DFT results

[r2SCAN] Al2Ga2ScLa [No. 164]: C_abs/V of a small sphere in water (400–700 nm) = 15 μm²/μm³, C_abs/V of a small sphere in water (700–1350 nm) = 4.4 μm²/μm³
[r2SCAN] IrRuYbSi2 [No. 119]: C_abs/V of a small sphere in water (400–700 nm) = 18 μm²/μm³, C_abs/V of a small sphere in water (700–1350 nm) = 7.7 μm²/μm³
[r2SCAN] Sn5Y [No. 59]: C_abs/V of a small sphere in water (400–700 nm) = 7.9 μm²/μm³, C_abs/V of a small sphere in water (700–1350 nm) = 2.3 μm²/μm³
[r2SCAN] Rh9WTa2 [No. 123]: C_abs/V of a small sphere in water (400–700 nm) = 6.2 μm²/μm³, C_abs/V of a small sphere in water (700–1350 nm) = 2.8 μm²/μm³
[r2SCAN] Co2SnGe [P21/c]: C_abs/V of a small sphere in water (400–700 nm) = 13 μm²/μm³, C_abs/V of a small sphere in water (700–1350 nm) = 5.2 μm²/μm³
[r2SCAN] Au2RhMg3Y3 [No. 189]: C_abs/V of a small sphere in water (400–700 nm) = 25 μm²/μm³, C_abs/V of a small sphere in water (700–1350 nm) = 6.5 μm²/μm³
[r2SCAN] Pd4Y3Si4 [No. 71]: C_abs/V of a small sphere in water (400–700 nm) = 27 μm²/μm³, C_abs/V of a small sphere in water (700–1350 nm) = 7.4 μm²/μm³
[r2SCAN] Zn4Au2Y [No. 65]: C_abs/V of a small sphere in water (400–700 nm) = 16 μm²/μm³, C_abs/V of a small sphere in water (700–1350 nm) = 3.4 μm²/μm³